| compound | case | functional | remark | layer 1 character of the conduction-band minimum (bottom layer = 1) [%] | layer 2 character of the conduction-band minimum (bottom layer = 1) [%] | layer 3 character of the conduction-band minimum (bottom layer = 1) [%] | layer 4 character of the conduction-band minimum (bottom layer = 1) [%] |
|---|---|---|---|---|---|---|---|
| a 4-layer stack of GaS in AbbA BccB CaaC AccA stacking | sites lettered from the bottom, anions in capitals | r2SCAN+rVV10 | not checked against measurements | 12 | 32 | 40 | 17 |